| Formula | Symmetry | System | Theory | Remark | Result |
|---|---|---|---|---|---|
| β-Si3N4(0001) with 6.0 OH and 6.0 NH per nm² | - | bis(cyclopentadienyl)ruthenium adsorbed, 1.50 nm² cell | transition-state theory on optB88-vdW//r2SCAN+rVV10 | not checked against measurements; the slab has a lower form | Arrhenius parameter Ea of molecular desorption at 250 °C 0.64 eV; decadic logarithm of the molecular desorption rate constant in s⁻¹ at 150 °C 9.1; decadic logarithm of the molecular desorption rate constant in s⁻¹ at 250 °C 10.6; decadic logarithm of the molecular desorption rate constant in s⁻¹ at 350 °C 11.5; decadic logarithm of the molecular desorption rate constant in s⁻¹ at 450 °C 12.2 |
| the gas-phase dissociative ionization e⁻ + PMe2 → PMe + CH3⁺ + 2 e⁻ | - | - | PBE0-D3(BJ)//ωB97X-D3(BJ) | not checked against measurements | reaction threshold energy from thermochemistry at 0 K 12.87 eV |
| an isolated pair of neutral Al and Sr atoms | - | lowest electronic state found, relative to the separate atoms | scalar-relativistic CCSD(T) | not checked against measurements | interatomic potential energy U(r) at r = 0.25 Å 5796.6 eV; interatomic potential energy U(r) at r = 0.3 Å 3775.6 eV; interatomic potential energy U(r) at r = 0.35 Å 2583.5 eV; interatomic potential energy U(r) at r = 0.4 Å 1849.6 eV; interatomic potential energy U(r) at r = 0.45 Å 1371.8 eV; interatomic potential energy U(r) at r = 0.5 Å 1031.2 eV |
| clean (010) face of orthorhombic NiSi (Pnma, shortest axis b) | - | Cl atom (in ClH2Si; bonded to Si, and to Ni of the surface) of reacted SiH2Cl2 (split into ClH2Si (on Ni and Si) and Cl (on Si)), coverage 0.89 per nm² | PBEsol ΔSCF on r2SCAN+rVV10 geometries | its lab check passed, but had no case like this; the thin slab distorts; the surface is metastable, as it has a lower form; other products may be lower | Cl 2p3/2 XPS peak position on a Fermi-referenced binding-energy scale calibrated with one measured line 199.45 eV |
| Cu3Au-type PtCu3 | - | - | DFT (r2SCAN) | not checked against measurements | fraction of the total Fermi surface area in closed hole pockets 98 %; closed electron pockets, proportion of FS area 2 % |
| cubic diamond (carbon) | - | La on a lattice site (La_C), charge +1, no free-carrier scattering, 1e20 defects/cm³ | PBEsol (partly with r2SCAN force constants) + T-matrix and Boltzmann transport | the same calculation in r2SCAN missed its lab check on dopants that give free carriers; from a small supercell, whose images affect the defect strongly | average phonon-defect scattering rate at 4 THz 29 ns⁻¹; average phonon-defect scattering rate at 6 THz 250 ns⁻¹; average phonon-defect scattering rate at 8 THz 230 ns⁻¹; average phonon-defect scattering rate at 12 THz 72 ns⁻¹; average phonon-defect scattering rate at 16 THz 150 ns⁻¹; average phonon-defect scattering rate at 24 THz 170 ns⁻¹ |
| Zr2Al | I4/mcm, no. 140 | - | r2SCAN+SOC + Boltzmann transport | the same calculation in r2SCAN missed its lab check; the mean free path is too short for Boltzmann transport to be reliable | a-axis phonon-limited resistivity at 673 K 125 uOhm cm; ρph along the c axis at 673 K 80.2 uOhm cm; directionally averaged electron-phonon resistivity at 673 K 105 uOhm cm |
| reaction 2 Co(acac)3(g) + 9 Al(CH3)3(g) → Co2Al9(s) + 1/2 CH3CHCH2(g) + 27/2 C2H4(g) + 12 CO(g) + 33/2 CH4(g) | - | acac: acetylacetonate | optB88-vdW//rev-vdW-DF2 | this method missed its lab check, putting depositions too far uphill | ΔE_rxn (electronic) 13.35 eV; Gibbs reaction energy at 200 °C, all gases at 1 bar each -7.85 eV; Gibbs reaction energy at 300 °C, all gases at 1 bar each -11.92 eV; Gibbs reaction energy at 400 °C, all gases at 1 bar each -15.90 eV |
| subsurface interstitial C under the Si-terminated TaSi2(10-12) surface | - | 1.0 C atoms/nm², most stable site up to 2.15 Å deep | BEEF-vdW on rescaled rev-vdW-DF2 geometries | the same calculation in rev-vdW-DF2 missed its lab check on pure metals | absorption energy E_abs (C from gaseous CH4 minus 2 H2, negative values exothermic) 2.42 eV; energy referenced to carbon adsorbed on the surface 0.46 eV |
| vacant O site with 2 N occupying 2 adjacent O sites, near the amorphous Al2O3/amorphous InGaZnO4 interface | - | 2.4 Å into the amorphous InGaZnO4 from interface 1 | HISS | one site in one model; a metastable level in HSE06; a nearby site is lower; a lower state of another sort isn't counted; the defect moves or rebonds away from this site; includes a wider rearrangement of the stack; the same calculation in HSE06 missed its lab check | Et − Ev (+1/0), a-InGaZnO4 1.62 eV |
| gas-phase reaction ZrBr4 → ZrBr3 + Br | - | - | a collision-limit estimate on ωB97M(2)//PBE0-D3(BJ) with Lindemann falloff | not checked against measurements | log k upper limit (base 10, k in s⁻¹) at 300 °C and 100 Pa N2 -20.1 |
| the reaction CHC* + O* → C2* + OH* on Ru(10-11) | - | - | RPBE//rev-vdW-DF2 | not checked against measurements | reaction energy at infinite separation of the adsorbed species 1.09 eV |
| short-circuited Rh(111)/Hf0.5Zr0.5O2(111)/Rh(111) capacitor with the film in the ferroelectric Pca2_1 phase | - | 6 cation planes thick, ordered alloy, fcc Rh strained to fit the film, abrupt single-domain model, polarization counted from cubic fluorite, polarized from bottom to top, with one O vacancy just above cation plane 5 from the bottom (by its place in the cubic fluorite), on a site that is threefold in the bulk, one per 45 Å², neutral cell | r2SCAN+rVV10 | not checked against measurements; the defect is spread over several sites | ΔE_vac (ref. O2, 0 K, uncorrected) 5.13 eV; Bader electron transfer from the defect to the bottom electrode atoms 0.10; excess Bader electron count due to the defect, summed over the top electrode's own atoms 0.66 |
| gaseous Mo(iPr-amd)3 | - | iPr-amd: N,N'-diisopropylacetamidinato | ωB97M(2)//PBE0-D3(BJ) | - | E(BS doublet) − E(quartet) 85.9 kJ/mol |
| W(110) + 14.2 F/nm² (adsorbed on the bare surface) | - | reaction HF(g) → F(surface) + 1/2 H2(g), 0.85 nm² cell | r2SCAN+rVV10 | this method missed its lab check | average reaction energy from zero to this coverage -1.35 eV |
| gaseous GeCl2(OiPr)⁻ | - | singlet, anion of: dichloro(isopropoxo)germanium | ωB97X-D3(BJ) | - | zero-point energy 2.737 eV |